Simulation summary

Li2Nb3Ga7O2 (P2/c), no spin
functional: r²SCAN
ρ: 7.08 g/cc
cohesive energy per atom: 4.23 eV/atom
DOS at EF: 0.263 per eV per atom

Y6Zr3O13Cl2F2 (R-3m), (0001) surface
functional: r2SCAN+rVV10
surface energy per unit area: 0.15 J m-2

K2NaSc4Cu5Sn5 (P3m1)
functional: r2SCAN+rVV10
cell volume per atom: 25.6 A^3/atom

Lu2BiInS6 (C2/m)
functional: r2SCAN+rVV10
bulk elastic modulus: 32 GPa

Bi4LaK5Te10 (No. 12)
functional: G0W0@r2SCAN, before the exciton
one-shot GW bandgap before subtracting the exciton binding energy: 2.26 eV

Ba3LaRu2Ta2O12 (Pn-3m)
functional: r²SCAN
cell volume per atom: 13.2 A^3/atom

Mg13Cd7Zn14GeSe35 (P1)
functional: HSEsol
calculated band gap: 1.49 eV

Au3AgPd4Ni2 (No. 51)
functional: r2SCAN+rVV10
shear modulus: 48 GPa
modulus of elasticity in tension: 131 GPa

TiCaSrO4(100) slab (No. 57)
functional: r²SCAN
E_vac − E_VBM: 4.09 eV

PbPdBa2(10-1) slab (No. 11)
functional: PBEsol
work function: 2.41 eV

Cu3Ac (No. 166)
functional: r2SCAN+rVV10
calculated band gap: 0.00 eV

Co4Te2O9 (No. 147)
functional: r2SCAN+U+rVV10
remark: the magnetic order is undecided
maximum local magnetic moment: 2.62 μB
saturation magnetic polarisation Js: 0.39 T
magnetic energy difference ΔE = E_other − EFM (lowest-energy other order): -11 meV per magnetic atom

Ti3GaTl9O12(001) slab (No. 1)
functional: r²SCAN
surface energy per unit area: 0.22 J m-2

ZnNi3Cr8 (No. 12)
functional: r²SCAN
bulk elastic modulus: 132 GPa

Ba7Tl3F23 (No. 147)
functional: r²SCAN
cell volume per atom: 17.2 A^3/atom

Sc6Cs2Se9 (No. 162)
functional: r²SCAN
calculated band gap: 0.00 eV

BiAlS3 (C2/m)
functional: HSE06
calculated Eg (direct): 2.59 eV
bandgap calculated with spin–orbit coupling (SOC): 1.61 eV

Zr5AuBa24O36 (No. 1)
functional: r2SCAN0
calculated band gap: 3.02 eV

KNa(HNO3)4(NO3)2 (P1)
functional: r2SCAN+D3
cell volume per atom: 11.7 A^3/atom

Ge2TeSe (R-3m)
functional: HSE06
calculated band gap: 0.48 eV

SnNi6Te2 (No. 107)
functional: PBEsol
bulk elastic modulus: 131 GPa

dihafnium nitride (No. 58)
functional: r²SCAN
shear modulus: 119 GPa
modulus of elasticity in tension: 298 GPa

MoRuSi (Pnma)
functional: r²SCAN
magnetic moment: 0.00 μ_B/atom

SnPt2Ba(11-24) slab (No. 194)
functional: r²SCAN
surface energy per unit area: 0.86 J m-2

Ge17Se2 (No. 166)
functional: HSE06
calculated band gap: 0.72 eV

K2CuV2O8 (No. 7)
functional: r2SCAN+U
ΔEf: -1.93 eV/atom

pyrochlore neodymium dititanate
functional: r²SCAN
ρ: 5.99 g/cc
energy above the lowest-energy combination of other phases: 45 meV/atom
experiment: Nd2Ti2O7 (P21/m): density = 5850 kg/m³

TiZr2Hf2C3N2 (No. 8)
functional: r²SCAN
bulk elastic modulus: 251 GPa

B2O3 (I-43d)
functional: r²SCAN
magnetic moment: 0.00 μ_B/atom

Mo6TiS8 (No. 1)
functional: r²SCAN
ΔEf: -0.91 eV/atom

MnCa6N5(20-23) slab (No. 193)
functional: r²SCAN
remark: may be polar
surface energy per unit area: 0.99 J m-2

barium orthotitanate (No. 139)
functional: HSE06
magnetic moment: 0.00 μ_B/atom